Computed values

formula; space group; case; method; result
dysprosium gallium sulfide Dy3GaS6; Cmc21, No. 36; (110) facet; r²SCAN+rVV10; surface energy 0.80 J/m2
BiSb3S6; P21/m; -; hybrid DFT (HSE06); calculated least direct gap 1.83 eV